Na3Y(BO3)2 (Pnma) | r²SCAN | calculated min. direct gap 4.41 eV